crystal & symmetry & system & theory & closest cobalt–aluminum distance, charge state +1 [Å] \\
\hline
cubic ordered AlSb$_{0.125}$As$_{0.875}$ & F-43m & $\mathrm{Co_{i}}$, chemically ordered alloy & DFT (r2SCAN) & 2.51 \\